cubic PbVO3 in Pm-3m | WC | DOS near EF (about ±0.2 eV) 0.371 states/eV per atom